We ran PET-MAD-S 1.6 (machine-learned potential) on KAsTe2 in P4/mbm, tetragonal and found that its K0 is 17 GPa.

We ran EAM (force field) on Fe3PtNi2 in C2/m (+2% biaxial strain in the (001) plane) and found that its energy difference ΔE with respect to the unstrained lattice is 2.207 meV atom⁻¹ and its mean in-plane normal stress in the tension-positive convention is 0.021 GPa.

When Pt3Pd4NiSi8 in Pm, monoclinic is calculated with LDA, the a-axis length is 5.492 Å, the lattice parameter b is 3.486 Å, the c-axis lattice parameter is 11.85 Å, the density ρ is 9.478 g cm⁻³, the ⟨dNN⟩ is 2.386 Å and the interaxial angle β in the conventional cell is 90.09 degrees.

We ran LDA on In4S5Se in C2, monoclinic (remark: without LO-TO splitting) and found that its highest optical phonon frequency at Γ is 337 1/cm.

When Ga3AlP2As2 in Pm, monoclinic is calculated with LDA, the computed smallest direct gap is 1.304 eV.

When TiWN in P31m, trigonal is calculated with GGA-PBE (remark: without LO-TO splitting), the highest optical phonon frequency at Γ is 629 1/cm.

We ran LDA on TaMoCo6 in P4/mmm, tetragonal (remark: doubtful) and found that its net magnetic moment μ is 0.00 μB per atom.

When RuTiV2O8 in Cm, monoclinic is calculated with GGA-PBE, the electronic DOS in a window of about ±0.4 eV centered on the Fermi energy is 0.277 states/eV per atom, the spin polarisation near the Fermi level is 29.93 % and the maximum spin magnetic moment on a single atom is 0.325 Bohr magnetons.